Simulation summary

With PBE, we obtain for CsRbMnCl4 (I4mm) (spins ferromagnetic) (remark: doubtful) an electron effective mass m* of 1.54 mₑ. With PBEsol, we obtain for Al2 Ga5 In1 N8 (I$\bar{4}$m2) an electron effective mass m* of 0.18 mₑ.